## YZn2SbO6 in R3, No. 146
SevenNet-0 (machine-learned potential) results
Voigt–Reuss–Hill shear modulus: 57.63 GPa
Young's modulus (Voigt–Reuss–Hill average): 152.6 GPa
single-crystal elastic constant C11: 247.1 GPa
single-crystal elastic constant C12: 126.3 GPa
single-crystal elastic constant C13: 95.61 GPa
single-crystal elastic constant C33: 188.6 GPa

## Cs4Na3LiSe4 in I-42m, No. 121
PET-OMAD-S+D3(BJ) (machine-learned potential) results
Voigt–Reuss–Hill shear modulus: 12.20 GPa
Young's modulus (Voigt–Reuss–Hill average): 31.23 GPa
highest Γ-point phonon frequency of the simulation cell: 279.5 1/cm
E_mix (ref. CsNaSe and CsLiSe, both P4/nmm): 10.77 meV per atom
ν (Hill average): 0.280
polycrystalline longitudinal elastic wave velocity v_l: 3.030 km/s

## NbMoCu6 in P4/mmm, No. 123
MACE-MPA-0 (machine-learned potential) results
Voigt–Reuss–Hill shear modulus: 41.02 GPa
Young's modulus (Voigt–Reuss–Hill average): 114.4 GPa
single-crystal elastic constant C11: 285.6 GPa
single-crystal elastic constant C12: 80.80 GPa
single-crystal elastic constant C13: 170.8 GPa
single-crystal elastic constant C33: 213.5 GPa

## Y2MnV3Al4C2 in Fmmm, No. 69
MACE-MPA-0 (machine-learned potential) results
remark: not the ground state
Voigt–Reuss–Hill shear modulus: 73.88 GPa
Young's modulus (Voigt–Reuss–Hill average): 187.1 GPa
ν (Hill average): 0.266
polycrystalline longitudinal elastic wave velocity v_l: 7.079 km/s
S-wave velocity of the polycrystalline material: 3.996 km/s
Θ_D (elastic): 531.0 K

## Cu3PSSe3 in Cm, No. 8
GGA-PBEsol results
Voigt–Reuss–Hill shear modulus: 30.81 GPa
Young's modulus (Voigt–Reuss–Hill average): 81.93 GPa
ν (Hill average): 0.330
polycrystalline longitudinal elastic wave velocity v_l: 4.774 km/s
S-wave velocity of the polycrystalline material: 2.406 km/s
Θ_D (elastic): 300.3 K

## Cs6OTe2 in P-3m1, No. 164
MACE-MPA-0 (machine-learned potential) results
Voigt–Reuss–Hill shear modulus: 5.11 GPa
Young's modulus (Voigt–Reuss–Hill average): 13.35 GPa
single-crystal elastic constant C11: 23.79 GPa
single-crystal elastic constant C12: 9.12 GPa
single-crystal elastic constant C13: 6.61 GPa
single-crystal elastic constant C33: 15.00 GPa

## Cu2CdGeS2Te2 in C2, No. 5
MACE-MPA-0 (machine-learned potential) results
Voigt–Reuss–Hill shear modulus: 18.03 GPa
Young's modulus (Voigt–Reuss–Hill average): 48.15 GPa
ν (Hill average): 0.335
polycrystalline longitudinal elastic wave velocity v_l: 3.709 km/s
S-wave velocity of the polycrystalline material: 1.847 km/s
Θ_D (elastic): 211.6 K

## Y2Ru3Cu in R-3m, No. 166
MACE-MPA-0 (machine-learned potential) results
Voigt–Reuss–Hill shear modulus: 41.86 GPa
Young's modulus (Voigt–Reuss–Hill average): 114.4 GPa
single-crystal elastic constant C11: 229.5 GPa
single-crystal elastic constant C12: 151.0 GPa
single-crystal elastic constant C13: 93.60 GPa
single-crystal elastic constant C33: 180.5 GPa

## PbZn4Te2Se3 in Cm, No. 8
PET-MAD-S 1.6 (machine-learned potential) results
Voigt–Reuss–Hill shear modulus: 15.99 GPa
Young's modulus (Voigt–Reuss–Hill average): 42.58 GPa
ν (Hill average): 0.332
polycrystalline longitudinal elastic wave velocity v_l: 3.299 km/s
S-wave velocity of the polycrystalline material: 1.655 km/s
Θ_D (elastic): 183.5 K

## SnHfSi2O7 in C2
SevenNet-0 (machine-learned potential) results
Voigt–Reuss–Hill shear modulus: 57.55 GPa
Young's modulus (Voigt–Reuss–Hill average): 148.8 GPa
ν (Hill average): 0.293
polycrystalline longitudinal elastic wave velocity v_l: 6.031 km/s
S-wave velocity of the polycrystalline material: 3.265 km/s
Θ_D (elastic): 461.2 K

## Ra3SrO4 in Cmmm, No. 65
PET-MAD-S 1.6 (machine-learned potential) results
Voigt–Reuss–Hill shear modulus: 30.84 GPa
Young's modulus (Voigt–Reuss–Hill average): 81.01 GPa
ν (Hill average): 0.313
polycrystalline longitudinal elastic wave velocity v_l: 3.789 km/s
S-wave velocity of the polycrystalline material: 1.976 km/s
Θ_D (elastic): 235.6 K

## KLaPo2 in P6_3/mmc, No. 194
PET-MAD-S 1.6 (machine-learned potential) results
Voigt–Reuss–Hill shear modulus: 15.87 GPa
Young's modulus (Voigt–Reuss–Hill average): 40.75 GPa
single-crystal elastic constant C11: 61.15 GPa
single-crystal elastic constant C12: 32.29 GPa
single-crystal elastic constant C13: 16.12 GPa
single-crystal elastic constant C33: 42.19 GPa

## NaAg2AlF6 in Fm-3m
PET-MAD-S 1.6 (machine-learned potential) results
Voigt–Reuss–Hill shear modulus: 26.56 GPa
Young's modulus (Voigt–Reuss–Hill average): 70.72 GPa
single-crystal elastic constant C11: 130.6 GPa
single-crystal elastic constant C12: 39.41 GPa
single-crystal elastic constant C44: 18.21 GPa
ν (Hill average): 0.331

## Ta2V3W in R-3m, No. 166
SevenNet-0 (machine-learned potential) results
Voigt–Reuss–Hill shear modulus: 47.10 GPa
Young's modulus (Voigt–Reuss–Hill average): 132.4 GPa
single-crystal elastic constant C11: 297.1 GPa
single-crystal elastic constant C12: 196.1 GPa
single-crystal elastic constant C13: 203.7 GPa
single-crystal elastic constant C33: 304.8 GPa

## CaMgVI6 in P312
PET-OMat-S+D3(BJ) (machine-learned potential) results
Voigt–Reuss–Hill shear modulus: 8.35 GPa
Young's modulus (Voigt–Reuss–Hill average): 21.45 GPa
highest Γ-point phonon frequency of the simulation cell: 231.6 1/cm
E_mix (ref. Mg2VI6 and Ca2VI6, both P-31m): 3.824 meV per atom
ν (Hill average): 0.284

## Sr10MgCd in I4/mmm
MACE-MPA-0 (machine-learned potential) results
Voigt–Reuss–Hill shear modulus: 8.73 GPa
Young's modulus (Voigt–Reuss–Hill average): 21.80 GPa
single-crystal elastic constant C11: 22.41 GPa
single-crystal elastic constant C12: 9.37 GPa
single-crystal elastic constant C13: 11.13 GPa
single-crystal elastic constant C33: 22.50 GPa

## LaAuS2 in Pnnm, No. 58
GGA-PBEsol results
Voigt–Reuss–Hill shear modulus: 18.57 GPa
Young's modulus (Voigt–Reuss–Hill average): 49.83 GPa
ν (Hill average): 0.342
polycrystalline longitudinal elastic wave velocity v_l: 3.375 km/s
S-wave velocity of the polycrystalline material: 1.654 km/s

## TiRuCoGa in F-43m, No. 216
HSE results
Voigt–Reuss–Hill shear modulus: 137.4 GPa
Young's modulus (Voigt–Reuss–Hill average): 342.9 GPa
single-crystal elastic constant C11: 396.4 GPa
single-crystal elastic constant C12: 142.0 GPa
single-crystal elastic constant C44: 144.6 GPa
ν (Hill average): 0.248

## TiNb4 in R-3m
PET-OMat-S (machine-learned potential) results
Voigt–Reuss–Hill shear modulus: 20.66 GPa
Young's modulus (Voigt–Reuss–Hill average): 59.28 GPa
single-crystal elastic constant C11: 175.6 GPa
single-crystal elastic constant C12: 134.1 GPa
single-crystal elastic constant C13: 141.0 GPa
single-crystal elastic constant C33: 186.4 GPa

## V3In in Cmmm, No. 65
HSE12s results
remark: doubtful: the cell is unstable against strain in DFT
Voigt–Reuss–Hill shear modulus: 49.97 GPa
Young's modulus (Voigt–Reuss–Hill average): 135.4 GPa
ν (Hill average): 0.355
polycrystalline longitudinal elastic wave velocity v_l: 5.503 km/s
S-wave velocity of the polycrystalline material: 2.611 km/s
Θ_D (elastic): 353.4 K

## Ni3Ag2Bi in P-6m2, No. 187
SevenNet-0 (machine-learned potential) results
Voigt–Reuss–Hill shear modulus: 25.12 GPa
Young's modulus (Voigt–Reuss–Hill average): 69.29 GPa
single-crystal elastic constant C11: 138.3 GPa
single-crystal elastic constant C12: 87.66 GPa
single-crystal elastic constant C13: 64.35 GPa
single-crystal elastic constant C33: 153.3 GPa

## MgCuSi in P4/nmm, No. 129
PET-OMAD-S (machine-learned potential) results
Voigt–Reuss–Hill shear modulus: 39.23 GPa
Young's modulus (Voigt–Reuss–Hill average): 101.2 GPa
single-crystal elastic constant C11: 130.8 GPa
single-crystal elastic constant C12: 44.61 GPa
single-crystal elastic constant C13: 57.91 GPa
single-crystal elastic constant C33: 143.9 GPa

## ZnCdAl2Cl8 in P1
rVV10 results
Voigt–Reuss–Hill shear modulus: 6.95 GPa
Young's modulus (Voigt–Reuss–Hill average): 17.44 GPa
highest Γ-point phonon frequency of the simulation cell: 514.4 1/cm
E_mix (ref. CdAlCl4 and ZnAlCl4, both P-1): -1.546 meV per atom
ν (Hill average): 0.255

## ScYN2 in Pmmm, No. 47
GGA-PBEsol results
Voigt–Reuss–Hill shear modulus: 139.2 GPa
Young's modulus (Voigt–Reuss–Hill average): 334.9 GPa
ν (Hill average): 0.203
polycrystalline longitudinal elastic wave velocity v_l: 8.422 km/s
S-wave velocity of the polycrystalline material: 5.143 km/s
Θ_D (elastic): 723.5 K